Formula, Symmetry, System, Theory, Remark, Result
corundum (alumina), -, "complex of Ca substituting for Al and Ca substituting for Al, charge -1, spin 1/2, about C1 symmetry, nucleus: O with 4 Al at 1.85 to 1.97 Å, 4.96 Å from the atom with the most spin", DD-PBE0 on HSE06 geometries, -, isotropic ¹⁷O hyperfine constant A_iso -3.13 MHz; anisotropic part b of the ¹⁷O hyperfine interaction (A∥ = a_iso + 2b) -2.75 MHz; nuclear quadrupole coupling constant of ¹⁷O 2.36 MHz; ∫(ρ↑ − ρ↓) dV over the atom's Voronoi cell 0.014 electrons
monoclinic HfO2, P21/c, "Ba on Hf's site next to Ba on Hf's site, charge -1, spin 1/2, about C1 symmetry, nucleus: O with 1 O at 2.01 Å and 3 Hf at 2.07 to 2.28 Å, 2.01 Å from the atom with the most spin", r²SCAN on HSE06 geometries, this charge is never the stable one; in a test radical the isotropic part was over 25% off the all-electron value, isotropic ¹⁷O hyperfine constant A_iso -112 MHz; anisotropic part b of the ¹⁷O hyperfine interaction (A∥ = a_iso + 2b) -69.2 MHz